Calculated properties

crystal	case	method	remark	Ga 1s BE shift (initial state only) vs. mean Ga BE of the defect-free film [eV]	Ga 1s binding energy shift in the initial-state approximation, relative to the same atom without the defect [eV]
reduced-density amorphous InGaZnO₄ (ρ = 4.75 g cm⁻³)	Ga atom (bonded to 4 O; 2.53 Å from the defect) at interstitial H (charge -1; as a hydroxyl; nearest metals Ga at 2.4 Å, Ga at 2.5 Å, Zn at 2.5 Å, Zn at 3.2 Å and In at 3.4 Å)	DFT-r2SCAN	not checked against measurements; a learned potential made the glass; metals trap two of the electrons, and in HSE06 such forms are almost never as stable as charge +1; includes a lasting rearrangement of the glass; without the cell's charged background, about 0.2 eV higher per unit of positive charge; with the core hole its sign may differ	-0.02	0.15
a-In–Ga–Zn–O with cation ratio In:Ga:Zn = 4:2:3	Ga atom (with a share of the trapped electrons; neighbours O at 1.84, 1.90 and 2.01 Å; nearest metal Zn at 2.54 Å; 1.53 Å from the defect) at an O vacancy (charge 0; the missing O was bonded to 1 In, 1 Ga and 1 Zn; nearest metals Ga at 1.5 Å, Zn at 1.6 Å, In at 2.1 Å, In at 3.2 Å and In at 3.4 Å)	DFT-r2SCAN	not checked against measurements; a learned potential made the glass; with the core hole its sign may differ	0.34	0.29
amorphous Ga₂O₃ (a-Ga₂O₃)	Ga atom (bonded to 4 O; 2.80 Å from the defect) at interstitial H (charge +1; as a hydroxyl; nearest metals Ga at 2.3 Å, Ga at 2.6 Å, Ga at 2.7 Å, Ga at 2.8 Å and Ga at 2.9 Å)	DFT-r2SCAN	not checked against measurements; a learned potential made the glass; includes a lasting rearrangement of the glass; without the cell's charged background, about 0.2 eV higher per unit of positive charge; with the core hole its sign may differ	0.42	0.18
a-In–Ga–Zn–O with cation ratio In:Ga:Zn = 1:3:2	Ga atom (bonded to 4 O; 3.93 Å from the defect) at interstitial H (charge -1; as H on metal; nearest metals Zn at 1.8 Å, In at 1.8 Å, Ga at 2.6 Å, Zn at 2.9 Å and Zn at 3.0 Å)	DFT-r2SCAN	not checked against measurements; a learned potential made the glass; usually not the lowest form at this charge; without the cell's charged background, about 0.2 eV higher per unit of positive charge; with the core hole its sign may differ	-0.07	0.03